[DFT-HSE06] Zr2PdSi2 (P4/mbm, tetragonal) (remark: doubtful: it includes the strain energy of another functional's geometry): formation enthalpy = -1.0 eV per atom
[DFT-r2SCAN] TiSiP2 (Pm, monoclinic): formation enthalpy = -0.6 eV per atom
[DFT-r2SCAN] La4Au2Zn3Ag3 (Fmm2): formation enthalpy = -0.5 eV per atom
[MACE-MPA-0+D3(BJ) (machine-learned potential)] NaCd2AlSe3S (Cm): formation enthalpy = -0.8 eV per atom